Computed values

LiCa2SbO [No. 123] | r2SCAN | volume per atom 19.9 Å³ per atom
BaAu2AgZn2 [No. 164] | MACE-MPA-0 (machine-learned potential) | incompressibility 49 GPa
Hg4MgZnSeTe5 [No. 8] | HISS | volume per atom 32.2 Å³ per atom
TaNb4Mo [No. 65], [100] axis strained uniaxially by +1% | r2SCAN (remark: without LO-TO splitting) | highest Γ-point phonon frequency 230 1/cm
BeZnSeTe [R3m], +1.5% uniaxial strain along [1-100] | MACE-MPA-0 (machine-learned potential) | strain energy 1.447 meV atom⁻¹ | uniaxial tensile stress (negative in compression) 1.334 GPa
Ba4PtP [No. 10], (010) in-plane biaxial strain of +0.5% | r2SCAN | distance from phosphorus to the furthest atom in its first coordination sphere 3.176 Å
CaFe2Si2 [Fmmm] | HSE06 | calculated band gap 0.00 eV
ordered GdAs0.2Sb0.8 [No. 139] | PBEsol | DOS near EF (about ±0.2 eV) 0.144 states/eV per atom | spin polarisation of the electronic states near the Fermi level 17.54 % | maximum local spin moment 6.793 μ_B | G_VRH 37.10 GPa | VRH-averaged elastic modulus E 93.23 GPa | elastic constant C11 110.8 GPa
BaVAsO6 [P312] | PBEsol | volume per atom 13.6 Å³ per atom
Ag3Al2GaS6 [P31m] | HSE06 | calculated band gap 2.45 eV
ordered Zn0.4Cd0.6S0.6Te0.4 [No. 5] | Stillinger-Weber (force field) | G_VRH 29.80 GPa | VRH-averaged elastic modulus E 77.08 GPa | Γ-point frequency of the computational cell's topmost phonon branch 425.8 1/cm | E_mix (ref. Zn5S3Te2 and Cd5S3Te2, both C2) 19.09 meV atom⁻¹ | Poisson's ratio (Hill) 0.293 | speed of sound (longitudinal, polycrystalline) 4.410 km/s
SrNiSi [No. 129] | PBEsol | DOS near EF (about ±0.4 eV) 0.691 states/eV per atom | Γ-point frequency of the computational cell's topmost phonon branch 360.2 1/cm